Calculated properties

Within r2SCAN on HSE06 geometries, the magnesium–carbon complex (MgZr–CO) in monoclinic ZrO$_{2}$ (charge -1, spin 1/2, on the O site with 3 Zr at a mean 2.09 Å, about C1 symmetry, nucleus: Zr with 6 O at 2.05 to 2.29 Å and 1 C at 2.61 Å, 2.61 Å from the atom with the most spin) (remark: this charge is never the stable one; the isotropic part is numerically unsure by about 3 MHz; the isotropic part lacks core polarization; in a test radical the isotropic part was over 25% off the all-electron value) is found to have an isotropic hyperfine parameter a for zirconium-91 of -57.4 MHz.

The carbon–aluminum complex (CO–AlHf) in HfZrO$_{4}$ (Pc, #7) (polar orthorhombic phase, Hf and Zr in alternate (001) planes, charge 0, spin 1/2, on the O site with 2 Hf and 1 Zr at a mean 2.11 Å, about C1 symmetry, nucleus: Zr with 7 O at 2.09 to 2.26 Å, 3.15 Å from the atom with the most spin) was studied in PBEsol on HSE06 geometries (remark: the isotropic part is numerically unsure by about 3 MHz; the isotropic part lacks core polarization), where its isotropic hyperfine parameter a for zirconium-91 equals -15.3 MHz.